Compound & Space group & System & Theory & Result \\
\hline
2H-WS2 & P63/mmc & +2% uniaxial strain along [11-20] & rev-vdW-DF2 & elastic strain energy 4.715 meV atom⁻¹; tension-positive uniaxial stress 4.223 GPa \\
Be$_{7}$CdS$_{5}$Se$_{3}$ & P3m1, #156 & ε$_{biax}$ = +0.5% in the (0001) plane & PBEsol & elastic strain energy 0.458 meV atom⁻¹; average in-plane stress (σ$_{xx}$ + σ$_{yy}$)/2 (tensile > 0) 0.893 GPa \\
As$_{2}$Ga$_{2}$In$_{3}$P$_{3}$ & Imm2, #44 & +2% biaxial (001) strain at constant perpendicular cell length & MACE-MPA-0+D3(BJ) (machine-learned potential) & elastic strain energy 8.728 meV atom⁻¹; average in-plane stress (σ$_{xx}$ + σ$_{yy}$)/2 (tensile > 0) 2.693 GPa \\
SiO2 & C2221 & +1.2% shear strain between [100] and [010] & optB88-vdW & elastic strain energy -0.152 meV atom⁻¹; shear stress τ 0.255 GPa \\
B$_{2}$NP & P-4m2, #115 & ε$_{biax}$ = -3% in the (110) plane & r²SCAN & elastic strain energy 29.76 meV atom⁻¹; average in-plane stress (σ$_{xx}$ + σ$_{yy}$)/2 (tensile > 0) -19.01 GPa \\
CdInGaSe2Te2 & C2 & -2.4% uniaxial strain along [001] & r²SCAN+SOC & elastic strain energy 1.585 meV atom⁻¹; tension-positive uniaxial stress -0.655 GPa \\
ordered Sn$_{0.5}$Ge$_{0.5}$Se$_{2}$ & C2/m, #12 & ε$_{biax}$ = +1.5% in the (100) plane & rVV10 & elastic strain energy 2.902 meV atom⁻¹; average in-plane stress (σ$_{xx}$ + σ$_{yy}$)/2 (tensile > 0) 1.139 GPa \\
CdO$_{4}$Sn$_{3}$ & Amm2, #38 & +2% biaxial (001) strain at constant perpendicular cell length & rVV10 & elastic strain energy 5.444 meV atom⁻¹; average in-plane stress (σ$_{xx}$ + σ$_{yy}$)/2 (tensile > 0) 2.268 GPa \\
Sn2Ge3SeTe4 & R3m & -0.8% biaxial strain in the (11-20) plane & r²SCAN+rVV10 & elastic strain energy 0.923 meV atom⁻¹; average in-plane stress (σ$_{xx}$ + σ$_{yy}$)/2 (tensile > 0) -0.671 GPa \\
beta-Si3N4 & P63/m & -2.25% uniaxial strain along [11-20], other dimensions held & MACE-MPA-0 (machine-learned potential) & elastic strain energy 7.035 meV atom⁻¹; tension-positive uniaxial stress -9.512 GPa \\
O$_{3}$S & P2$_{1}$/c, #14 & strained +1.5% in shear between [001] and [010] & SevenNet-l3i5+D3(BJ) (machine-learned potential) & elastic strain energy 0.057 meV atom⁻¹; shear stress τ 0.089 GPa \\
Cd$_{2}$Mg$_{2}$SeTe$_{3}$ & P3m1, #156 & strained +4.5% in shear between [1-100] and [11-20] & LDA & elastic strain energy 2.837 meV atom⁻¹; shear stress τ 0.614 GPa \\
Cs$_{2}$Pd$_{2}$RbS$_{4}$Tl & Cm, #8 & strained +3.38% in shear between [001] and [010] & r²SCAN & elastic strain energy 2.273 meV atom⁻¹; shear stress τ 0.758 GPa \\
BeZn4S4Te & R3m & -3.6% uniaxial strain along [11-20] & PET-MAD-S 1.6 (machine-learned potential) & elastic strain energy 7.369 meV atom⁻¹; tension-positive uniaxial stress -3.237 GPa \\
AlAsGaP & R3m, #160 & -1% uniaxial deformation along [0001] & PBEsol & elastic strain energy 1.015 meV atom⁻¹; tension-positive uniaxial stress -1.411 GPa \\
AsB$_{2}$P & P-4m2, #115 & ε$_{biax}$ = +1.5% in the (100) plane & optB86b-vdW & elastic strain energy 6.641 meV atom⁻¹; average in-plane stress (σ$_{xx}$ + σ$_{yy}$)/2 (tensile > 0) 5.479 GPa \\
Ge$_{2}$Si & Imm2, #44 & -3% uniaxial deformation along [001] & optB88-vdW & elastic strain energy 6.048 meV atom⁻¹; tension-positive uniaxial stress -2.748 GPa \\
Al$_{2}$CO & R-3m, #166 & ε$_{biax}$ = +3% in the (11-20) plane & MACE-MPA-0 (machine-learned potential) & elastic strain energy 16.44 meV atom⁻¹; average in-plane stress (σ$_{xx}$ + σ$_{yy}$)/2 (tensile > 0) 7.822 GPa \\
χ-Co$_{3}$W & - & -1% uniaxial deformation along [0001] & EAM (force field) & elastic strain energy 1.141 meV atom⁻¹; tension-positive uniaxial stress -3.038 GPa \\
CdSiN2 & I-42d & +1.2% biaxial strain in the (001) plane & PBEsol & elastic strain energy 2.104 meV atom⁻¹; average in-plane stress (σ$_{xx}$ + σ$_{yy}$)/2 (tensile > 0) 2.405 GPa \\
CsKRb2Li4Te4 & I4mm & -0.75% biaxial strain in the (001) plane & PBEsol & elastic strain energy 0.376 meV atom⁻¹; average in-plane stress (σ$_{xx}$ + σ$_{yy}$)/2 (tensile > 0) -0.257 GPa \\
ordered MgAs$_{0.5}$P$_{3.5}$ & P1, #1 & ε$_{biax}$ = -2% in the (001) plane & PET-MAD-S 1.6 (machine-learned potential) & elastic strain energy 5.665 meV atom⁻¹; average in-plane stress (σ$_{xx}$ + σ$_{yy}$)/2 (tensile > 0) -2.317 GPa \\
BeTe & F-43m & +1.5% uniaxial strain along [001] & r²SCAN & elastic strain energy 1.268 meV atom⁻¹; tension-positive uniaxial stress 1.218 GPa \\
Al$_{5}$As$_{2}$BiP$_{2}$ & R3m, #160 & ε$_{biax}$ = -0.5% in the (0001) plane & HSE06 & elastic strain energy 0.633 meV atom⁻¹; average in-plane stress (σ$_{xx}$ + σ$_{yy}$)/2 (tensile > 0) -0.822 GPa \\